Simulation summary

Task: estimate the SevenNet-l3i5 (machine-learned potential) result for K2HfHF5 [Amm2] (remark: doubtful: the cell and its end members may not have kept one structure).
Answer: energy of mixing from K2HfH6 and K2HfF6 in the P-62m structure 13.97 meV/atom

Task: estimate the SevenNet-l3i5 (machine-learned potential) result for tetragonal CuPt₈ [No. 139].
Answer: bulk modulus 216 GPa

Q: What does r2SCAN give for triclinic C₈CrTa₄WZr₂ [No. 2]?
A: The volume is 11.3 Å³/atom.

Q: What does PBEsol give for tetragonal AlCu₈Ga₃Y₂ [No. 115]?
A: The reflectance at 589 nm is 55.38 %, the refractive index at 589 nm is 3.445, the refractive index at 193 nm is 1.178 and the extinction coefficient at 193 nm is 1.957.

Task: estimate the r2SCAN result for a neutral Sr vacancy (VSr) in tetragonal Ir₄Sb₃SnSr₂ [No. 115] (supercell of 30 atoms).
Answer: mean outward shift of the defect site's first shell of neighbours -0.012 Å and largest shift of a host atom 0.075 Å

Q: What does GAM give for trigonal AuCuNi₂Sn₄(101̄0) [No. 164] (7.0-Å-thick slab) (remark: doubtful: it includes the strain energy of another functional's geometry)?
A: The surface energy is 0.71 J/m2.

Task: estimate the MACE-MPA-0 (machine-learned potential) result for monoclinic Ca₃Si₄Zn₂(010) [No. 12] (8.2-Å-thick slab).
Answer: surface energy 0.95 J/m2

Task: estimate the r2SCAN result for orthorhombic CoNi₂Ti₆W₃ [No. 65] (remark: doubtful: the cells may be in different spin or electronic states, so their differences needn't come from the stated change).
Answer: volume 14.6 Å³/atom

Task: estimate the HSE06 result for hexagonal Ag₂Au₃In(112̄0) [No. 187] (5.9-Å-thick slab) (remark: doubtful: it includes the strain energy of another functional's geometry).
Answer: surface energy 0.72 J/m2

Q: What does HISS give for orthorhombic GeS [Pnma]?
A: The calculated widest gap near the Fermi level is 1.965 eV and the calculated gap between filled and empty levels is 1.965 eV.
As measured, it has a band gap of 1.65 eV.

Q: What does r2SCAN give for Br on the Te site (BrTe) in stannite CdCu₂SiTe₄ [No. 121] (substitution level 1/16)?
A: The lattice constant a is 6.137 Å, the lattice constant c is 11.97 Å, the mean distance from the doped site to its 4 nearest neighbours is 2.757 Å and the change in volume per atom is 0.580 %.

Task: estimate the HSE06 result for monoclinic La₂Mg₃Pd₂ [No. 12].
Answer: density of states within about 0.2 eV of the Fermi level 0.490 states/eV per atom

Q: What does LDA give for orthorhombic AlIn₂N₂P(010) [No. 44] (5.0-Å-thick slab)?
A: The density of states within about 0.2 eV of the Fermi level is 0.208 states/eV per atom.

Q: What does HSE06 give for Ru on the Ti site (RuTi) in beta-AuTi₃ [No. 223] (substitution level 1/24)?
A: The density of states within about 0.4 eV of the Fermi level is 0.578 states/eV per atom.

Q: What does rMS-RPBEl give for As on the Mo site (AsMo) in monoclinic BaMoO₄ [No. 15] (substitution level 1/4) (remark: doubtful: it includes the strain energy of another functional's geometry)?
A: The substitution energy is 5.06 eV.

Q: What does PBEsol give for a neutral B interstitial (Bᵢ) in rhombohedral Rh₃SiY₂ [No. 166] (supercell of 24 atoms)?
A: The density of states within about 0.4 eV of the Fermi level is 0.480 states/eV per atom.